Calculated properties

Formula	Space group	Case	Method	Remark	Result
Ga7AlAs8	F-43m, No. 216	interstitial Au (Au_i), an ordered alloy	DD-RSH-CAM	-	Au–Ga nearest-neighbour bond length for charge +1 2.45 Å; Au–As nearest-neighbour bond length for charge -1 2.40 Å
W	Pm-3n, No. 223	A15 structure, in shear on (001) along [110], other stresses relaxed	r²SCAN	the structure may change to another form before the highest stress; past the first instability in r2SCAN	τ_true at shear strain γ = 29.8% 21.5 GPa; τ_true at shear strain γ = 31.5% 21.5 GPa; τ_true at shear strain γ = 35% 22.0 GPa; τ_true at shear strain γ = 38.5% 22.8 GPa; τ_true at shear strain γ = 42% 23.2 GPa; τ_true at shear strain γ = 43.8% 22.8 GPa
diamond cubic Si	Fd-3m	interstitial C, net spin 1 μB at charge +1 and 0 μB at charge 0	HSE06 + one-dimensional multiphonon theory	other routes probably dominate; such values missed their lab check badly, and real capture can be far faster	electron trapping cross-section at 300 K, direct multiphonon mechanism, trap charge +1 before capture 2.1e-23 cm²; electron trapping cross-section at 450 K, direct multiphonon mechanism, trap charge +1 before capture 5.8e-22 cm²; electron capture coefficient Cn at 300 K by direct multiphonon capture, initial charge state +1 4.3e-16 cm³/s; activation energy of the electron capture cross-section near 300 K, charge state +1 0.19 eV; direct nonradiative multiphonon hole capture cross section at T = 300 K, initial charge state 0 6.6e-16 cm²; direct nonradiative multiphonon hole capture cross section at T = 150 K, initial charge state 0 4.2e-16 cm²
amorphous In-Zn-O with In:Zn = 2:1	-	O atom (bonded to 4 In; 3.87 Å from the defect) at an O vacancy holding one H (charge +1; as H on metal; the missing O was bonded to 3 In; nearest metals In at 2.0 Å, In at 2.3 Å, In at 2.4 Å, In at 3.1 Å and In at 3.2 Å)	r²SCAN	such values missed their lab check; a learned potential made the glass; the structure isn't a minimum in HSE06	¹⁷O quadrupolar coupling constant C_Q 2.69 MHz; ηQ 0.36
dissociation of adsorbed CH3OH into adsorbed CH3O and H on CH3-precovered Ru(0001) (5.9 CH3 per nm²)	-	1.02 nm² cell	harmonic transition-state theory on RPBE//rev-vdW-DF2	the reactant is unbound in this method, so this means little	log10(k1/s⁻¹), forward step, T = 200 °C 9.3; log10(k1/s⁻¹), forward step, T = 300 °C 10.0; log10(k1/s⁻¹), forward step, T = 400 °C 10.5
wurtzite GaN	-	As–Be complex (As_N–Be_i), charge +2, Cs symmetry	PBEsol at r2SCAN's lattice	-	average distance between the defect Be atom and 3 neighboring N atoms 1.727 Å
CHOH adsorbed on Mo(321) precovered with 1.8 acac per nm²	-	1.67 nm² cell, acac: acetylacetonate	optB88-vdW//rev-vdW-DF2	the same calculation in rev-vdW-DF2 missed its lab check on clean surfaces; the layer has a lower arrangement that the search missed; the clean surface's cell may differ in width	change in adsorbate binding energy from the clean surface (positive = weakened, negative = strengthened) 0.04 eV
wurtzite ZnO	-	Ag–Al complex (Ag_Zn–Al_Zn), charge +1, spin 1/2, about C1 symmetry, nucleus: Ag with 4 O at 2.10 to 2.40 Å, part of the defect and with the most spin	PBEsol on HSE06 geometries	transition-metal guests' couplings missed their lab check; the orbital term is left out, and may be large	isotropic hyperfine coupling constant of ¹⁰⁷Ag 37.2 MHz; b(¹⁰⁷Ag) (A∥ = a + 2b) 20.0 MHz
bare monoclinic HfO2(-111)	-	C atom (in C4H13N2Si; bonded to 3 H and N; one of 4 alike) of the adsorbed product of the step SiH(NMe2)3 → SiH(NMe2)2* + NMe2*, coverage 0.76 per nm²	HSE06 ΔSCF on r2SCAN+rVV10 geometries	its lab check passed, but had no case like this; the product may have lower forms	binding energy Eb of the carbon 1s level with respect to the vacuum level of the surface without adsorbates (calibrated to one measured line) 291.56 eV
amorphous In-Ga-Zn-O (In:Ga:Zn = 2:1:2)	-	O atom (bonded to 1 In and 3 Zn at 1.91 to 2.06 Å), defect-free, quenched sample 6	r2SCAN with semicore states	such values missed their lab check; a learned potential made the glass	¹⁷O quadrupolar coupling constant C_Q 2.85 MHz
Si-H bond cleavage in SiH(GeH3)F-H (SiGe cluster model) by aqueous OH⁻	-	3 further explicit waters, etchant at 1 mol/L, associative path	ωB97M-V/C-PCM//B3LYP-D4	this method missed its lab check; no saddle was found, so a constrained structure stands in for it	free energy of the second transition state (Si–H bond breaking) relative to the isolated reactants at 25 °C 19.0 kJ/mol
fifth transition state in the aqueous cleavage of the Si-N bond of Si(NH2)(OH)2-NHSiH3 (a cluster model of silicon nitride) by HF with H3PO4	-	3 further explicit waters, etchant at 1 mol/L, its parts already together, associative path; at this point: Si-O breaks	B3LYP-D4/C-PCM	-	Si-N bond distance (bond to the leaving group) 1.951 Å; imag. freq. (abs. value) 72 cm-1
W diffusion along the coincidence interface of Ru(0001) with Ti(0001)	-	matched at 16:13 surface cells, rotated by 13.9°, Ti strained by 2.2% and 2.2%	PBEsol	the same calculation in r2SCAN missed its lab check; an idealized interface; metastable, as the host can rebuild around the defect	vacancy-mediated migration barrier of substitutional W on Ru sites along [2-1-10], as an W–vacancy pair 1.89 eV; vacancy-mediated migration barrier of substitutional W on Ru sites along [01-10], as an W–vacancy pair 1.89 eV; W interstitial/interstitialcy migration energy, [2-1-10] direction 2.93 eV; W interstitial/interstitialcy migration energy, [01-10] direction 2.93 eV
rhombohedral LaAlO3	R-3c	Mg on Al's site next to a vacancy of O, charge +1, atom: O with 1 Al at 1.83 Å, 1 Mg at 1.90 Å and 4 La at 2.51 to 2.86 Å, 1.9 Å from the defect	PBEsol ΔSCF on r2SCAN geometries	such values missed their lab check	O 1s core-level shift relative to the perfect crystal -0.09 eV
HF/H3PO4-driven aqueous cleavage of the Si-O bond in the SiO_xN_y model cluster Si(NH2)3-OSiH3	-	3 further explicit waters, etchant at 1 mol/L, its parts already together, associative path	r2SCAN-D4/SMD//B3LYP-D4	this method missed its lab check	ΔG‡(TS4) vs. separated reactants, Si-O forms, H transfer, 25 °C -51.3 kJ/mol; ΔG(separated reactants → adduct Int4) at 25 °C -148.5 kJ/mol; Gibbs energy of the fifth transition state relative to the separated reactants (Si-O breaks and 2 H transfers, 25 °C) -51.9 kJ/mol; G_rel of the product complex (25 °C, reference: infinitely separated reactants) -97.2 kJ/mol
amorphous In-Ga oxide (In:Ga = 1:1)	-	O atom (bonded to 2 In and 1 Ga; 3.79 Å from the defect) at interstitial H (charge -1; as a hydroxyl; nearest metals Ga at 2.4 Å, Ga at 2.6 Å, Ga at 2.6 Å, In at 2.7 Å and In at 3.4 Å)	r²SCAN	such values missed their lab check; a learned potential made the glass; metals trap two of the electrons, and in HSE06 such forms are almost never as stable as charge +1	¹⁷O quadrupolar coupling constant C_Q 4.42 MHz; ηQ 0.82